DFT results

Within r2SCAN, interstitial Li in amorphous HfSiO4 (charge state +1, averaged over the lowest-energy site in each cell) (remark: this method missed its lab check; a learned potential made the glass) is found to have a first-neighbour distance of the Li atom of 1.97 Å.